Simulation summary

Q: What does DFT-r2SCAN give for ordered Cd0.75Zn0.25S (I-42m) (remark: without LO-TO splitting)?
A: The highest-frequency Γ mode without LO–TO splitting is 302 cm-1.

Task: estimate the rev-vdW-DF2 result for ZrRh2Ag (P4/mmm) (remark: without LO-TO splitting).
Answer: highest-frequency Γ mode without LO–TO splitting 207 cm-1

Q: What does DFT-PBEsol give for Sc3As2S (P-3m1) (+1.2% biaxial strain in the (0001) plane) (remark: without LO-TO splitting)?
A: The highest-frequency Γ mode without LO–TO splitting is 296 cm-1.

Q: What does DFT-PBEsol give for CsMg3ZnPAs2 (Pmm2) (remark: without LO-TO splitting)?
A: The highest-frequency Γ mode without LO–TO splitting is 323 cm-1.

Q: What does DFT-r2SCAN give for Nb3Te4 (P63/m) (remark: without LO-TO splitting)?
A: The highest-frequency Γ mode without LO–TO splitting is 245 cm-1.

Q: What does SevenNet-0+D3(BJ) (machine-learned potential) give for α-krypton difluoride (I4/mmm) (under an applied pressure of 4 GPa) (remark: without LO-TO splitting)?
A: The highest-frequency Γ mode without LO–TO splitting is 486 cm-1.

Q: What does DFT (LDA) give for CdBe3S3Se (Pmm2) (+1.5% axial strain in the [100] direction) (remark: without LO-TO splitting)?
A: The highest-frequency Γ mode without LO–TO splitting is 614 cm-1.

Task: estimate the DFT-PBEsol result for Ba3P2Se8 (R-3m) (remark: without LO-TO splitting).
Answer: highest-frequency Γ mode without LO–TO splitting 437 cm-1

Q: What does HSE03 give for In4LaY (F-43m) (remark: without LO-TO splitting)?
A: The highest-frequency Γ mode without LO–TO splitting is 200 cm-1.

Q: What does DFT-r2SCAN give for MgGeP2 (magnesium germanium phosphide) (P-4m2) (remark: without LO-TO splitting)?
A: The highest-frequency Γ mode without LO–TO splitting is 391 cm-1.

Q: What does MACE-MPA-0 (machine-learned potential) give for ScYInGa (P4mm) (remark: without LO-TO splitting)?
A: The highest-frequency Γ mode without LO–TO splitting is 169 cm-1.

Q: What does DFT-HSE06 give for VFeF6 (R-3) (remark: without LO-TO splitting)?
A: The highest-frequency Γ mode without LO–TO splitting is 645 cm-1.